Simulation summary

compound  system  method  remark  result
insertion channel of the gas-phase SiH2 + Si(CH3)4 reaction leading to CH3SiH2Si(CH3)2CH3  -  CCSD(T)//ωB97X-D3(BJ)  the same calculation in ωB97M-V missed its lab check on activation energies  enthalpy barrier at 298 K with respect to the free reactants on the singlet potential energy surface 47.2 kJ/mol
gas-phase reaction SiCl3(CH2CH2CH3) + cyclo[OSiH2OSiH2] → SiCl2(CH2CH2CH3)(OSiH2OSiH2Cl)  second reactant: a molecular model of a siloxane ring of two Si; surface modeled: silica  ωB97M-V//ωB97X-D3(BJ)  not checked against measurements  enthalpy barrier at 298 K with respect to the free reactants on the singlet potential energy surface 27.0 kJ/mol
gas-phase protolysis CoCp(CO)2 + HCOOH → Co(HCOO)(CO)2 + CpH  -  PW6B95-D3(BJ)//ωB97X-D3(BJ)  the same calculation in ωB97M-V missed its lab check on activation energies  enthalpy barrier at 298 K with respect to the free reactants on the singlet potential energy surface 147.6 kJ/mol
gas-phase reaction Mo(NtBu)2H(NMe2) → Mo(NtBu)2 + HNMe2  -  CCSD(T)//PBE0-D3(BJ)  not checked against measurements; the saddle lies below the separated products; the products need a change of spin  single-step enthalpy barrier at 298 K 172.0 kJ/mol
the gas-phase oxidative addition Rh(acac)(cod) + Si2H6 → Rh(SiH3)2(acac)(cod)  acac: acetylacetonate, cod: 1,5-cyclooctadiene  ωB97M-V//ωB97X-D3(BJ)  this method missed its lab check on activation energies  enthalpy barrier at 298 K with respect to the free reactants on the singlet potential energy surface 42.2 kJ/mol
the gas-phase oxidative addition Ir(EtCp) + H2O → IrH(EtCp)(OH)  -  ωB97M-V//ωB97X-D3(BJ)  this method missed its lab check on activation energies; strong spin-orbit coupling is left out  enthalpy of activation at 298 K (triplet pathway, from separated reactants) -30.3 kJ/mol
gas-phase reaction Rh(acnac)3 + NH3 → Rh(NH2)(acnac)2 + Hacnac  acnac: 4-methylamino-3-penten-2-onato  ωB97M-V//PBE0-D3(BJ)  not checked against measurements; the saddle lies below the separated products; the barrier from the reactants' complex may be much higher  apparent enthalpy barrier of the single step at 298 K, relative to infinitely separated reactants 55.5 kJ/mol; Δ‡G (one step, 298 K, 1 bar, from separated reactants) 99 kJ/mol; Δ‡G (one step, 500 K, 1 bar, from separated reactants) 130 kJ/mol; Δ‡G (one step, 700 K, 1 bar, from separated reactants) 162 kJ/mol
gas-phase reaction CH2CHCHCH2 → CH2CCCH2 + H2  -  rev-vdW-DF2//PBE0-D3(BJ)  the same calculation in ωB97M-V missed its lab check on main-group barriers  single-step activation enthalpy at 298 K 427.8 kJ/mol
gas-phase reaction Hf(MeCp)2(CH3)2 + SiH3NHSiH3 → Hf(N(SiH3)2)(MeCp)2(CH3) + CH4  second reactant: a molecular model of an imide bridge; surface modeled: silicon nitride  PW6B95-D3(BJ)//ωB97X-D3(BJ)  not checked against measurements  enthalpy barrier at 298 K with respect to the free reactants on the singlet potential energy surface 38.7 kJ/mol
gas-phase reaction TiH(NMe2)3 → Ti(NMe2)2 + HNMe2  -  CCSD(T)//PBE0-D3(BJ)  not checked against measurements; the saddle lies below the separated products; the products need a change of spin  single-step enthalpy barrier at 298 K 205.9 kJ/mol
gas-phase reaction SiMe2Cl2 + NH3 → SiMeCl2(NH2) + CH4  -  PBE0-D3(BJ)  not checked against measurements; the barrier from the reactants' complex may be much higher  apparent enthalpy barrier of the single step at 298 K, relative to infinitely separated reactants 186.8 kJ/mol; S(TS) − ΣS(separated reactants) at 298 K and 1 bar, one step -141 J/(mol K)
gas-phase reaction Ru(EtCp)Et(CO)2 + NH3 → RuEt(NH2)(CO)2 + EtCpH  -  ωB97M(2)//PBE0-D3(BJ)  not checked against measurements; the saddle lies below the separated products; the barrier from the reactants' complex may be much higher  apparent enthalpy barrier of the single step at 298 K, relative to infinitely separated reactants 166.5 kJ/mol
gas-phase reaction HfCp2Cl2 + Si(OH)(NH2)3 → Hf(OSi(NH2)3)CpCl2 + CpH  second reactant: a molecular model of a silanol on nitride; surface modeled: silicon nitride  r2SCAN-D4//ωB97X-D3(BJ)  not checked against measurements; another of the model's groups binds in the highest saddle, which may lie too low  enthalpy barrier at 298 K with respect to the free reactants on the singlet potential energy surface 15.3 kJ/mol
gas-phase abstraction reaction of H atoms with InCl3 to give InCl2 and HCl  -  PW6B95-D3(BJ)//ωB97X-D3(BJ)  the same calculation in ωB97M-V missed its lab check on activation energies  activation enthalpy ΔH‡ at 298 K for the doublet pathway from isolated reactants -6.4 kJ/mol
gas-phase reaction MoOCl4 + Si(OCH3)(OSiH3)3 → MoO(OSi(OSiH3)3)Cl3 + CH3Cl  second reactant: a molecular model of a methoxy group; surface modeled: silica  ωB97M-V//ωB97X-D3(BJ)  not checked against measurements  enthalpy barrier at 298 K with respect to the free reactants on the singlet potential energy surface 176.9 kJ/mol
protolytic elimination of HCl from GeCl4 + HCOOH to form GeCl3OCHO in the gas phase  -  CCSD(T)//ωB97X-D3(BJ)  the same calculation in ωB97M-V missed its lab check on activation energies; its basis overbinds saddles with such heavy atoms, so the barrier is probably too low  enthalpy barrier at 298 K with respect to the free reactants on the singlet potential energy surface 79.7 kJ/mol
gas-phase reaction Ru(EtCp)2 + H2 → Ru(EtCp)H + EtCpH  -  CCSD(T)//PBE0-D3(BJ)  not checked against measurements; the saddle lies below the separated products; oxidative addition wasn't searched  apparent enthalpy barrier of the single step at 298 K, relative to infinitely separated reactants 291.3 kJ/mol
the gas-phase reaction SiPh(OMe)3 + H2O → Si(OH)(OMe)3 + C6H6  -  ωB97M(2)//PBE0-D3(BJ)  not checked against measurements; the barrier from the reactants' complex may be much higher  apparent enthalpy barrier of the single step at 298 K, relative to infinitely separated reactants 152.5 kJ/mol
gas-phase reaction AlMe2(OiPr) → AlMe2(OH) + propene  -  CCSD(T)//PBE0-D3(BJ)  not checked against measurements  single-step enthalpy barrier at 298 K 267.5 kJ/mol
the gas-phase abstraction MoH2Cp2 + NH2 → MoHCp2 + NH3  -  PW6B95-D3(BJ)//ωB97X-D3(BJ)  the same calculation in ωB97M-V missed its lab check on activation energies  activation enthalpy ΔH‡ at 298 K for the doublet pathway from isolated reactants -11.6 kJ/mol
the gas-phase reaction SiMe3(OiPr) → SiHMe3 + Me2CO  -  PBE0-D3(BJ)  not checked against measurements  single-step enthalpy barrier at 298 K 279.0 kJ/mol; entropy of activation at 298 K and 1 bar (one step) -10 J/(mol K)
the gas-phase reaction MoCp2H2 + NH3 → MoCp2H(NH2) + H2  -  ωB97M(2)//PBE0-D3(BJ)  not checked against measurements; the barrier from the reactants' complex may be much higher  apparent enthalpy barrier of the single step at 298 K, relative to infinitely separated reactants 277.2 kJ/mol
gas-phase formation of MoH(O)F3 and SiH3SiH2F from MoOF4 and Si2H6 via ligand exchange  -  CCSD(T)//ωB97X-D3(BJ) (ωB97X-V for some structures)  not checked against measurements; its basis overbinds saddles with such heavy atoms, so the barrier is probably too low  enthalpy barrier at 298 K with respect to the free reactants on the singlet potential energy surface 72.7 kJ/mol
gas-phase reaction Hf(iBu)4 → HfH(iBu)3 + Me2C=CH2  -  ωB97M(2)//PBE0-D3(BJ)  not checked against measurements; the saddle lies below the separated products  single-step enthalpy barrier at 298 K 97.3 kJ/mol
gas-phase reaction SiH(NMe2)3 → SiH2(NMe2)2 + MeN=CH2  -  r2SCAN-D4//PBE0-D3(BJ)  not checked against measurements  single-step enthalpy barrier at 298 K 294.8 kJ/mol
gas-phase formation of WH(O)Cl3 and SiCl(CH3)3 from WOCl4 and SiH(CH3)3 via ligand exchange  -  PW6B95-D3(BJ)//ωB97X-D3(BJ)  not checked against measurements  enthalpy barrier at 298 K with respect to the free reactants on the singlet potential energy surface 43.3 kJ/mol
gas-phase reaction RhO2 → Rh + O2  -  optB88-vdW//PBE0-D3(BJ)  the same calculation in ωB97M-V missed its lab check on main-group barriers; the saddle lies below the separated products  single-step activation enthalpy at 298 K 330.1 kJ/mol
gas-phase reaction Hf(N(CH3)2)3Cp + Si(NH2)4 → Hf(NHSi(NH2)3)(N(CH3)2)2Cp + HN(CH3)2  second reactant: a molecular model of an amino group; surface modeled: silicon nitride  PBE0-D3(BJ)//ωB97X-D3(BJ)  not checked against measurements; another of the model's groups binds in the highest saddle, which may lie too low  enthalpy barrier at 298 K with respect to the free reactants on the singlet potential energy surface -0.1 kJ/mol
gas-phase abstraction Mo(PhEt)2 + OH → Mo(cyclo[C(CHCH3)CHCHCHCHCH])(PhEt) + H2O  PhEt: ethylbenzene  r2SCAN-D4//ωB97X-D3(BJ)  the same calculation in ωB97M-V missed its lab check on activation energies  activation enthalpy ΔH‡ at 298 K for the doublet pathway from isolated reactants -115.2 kJ/mol
gas-phase silylation Mo(CH2CHCH2)Cp(CO)2 + Si2H6 → Mo(SiH3)Cp(CO)2 + SiH3CH2CHCH2  -  PW6B95-D3(BJ)//ωB97X-D3(BJ)  not checked against measurements  enthalpy barrier at 298 K with respect to the free reactants on the singlet potential energy surface 174.6 kJ/mol
the gas-phase reaction GeMe3(NEtMe) → GeMe3(NHMe) + C2H4  -  PBE0-D3(BJ)  not checked against measurements  single-step enthalpy barrier at 298 K 251.4 kJ/mol; entropy of activation at 298 K and 1 bar (one step) -1 J/(mol K)
gas-phase reaction TiCl3(OEt) → TiHCl3 + MeCHO  -  ωB97M(2)//PBE0-D3(BJ)  not checked against measurements; the saddle lies below the separated products  single-step enthalpy barrier at 298 K 233.6 kJ/mol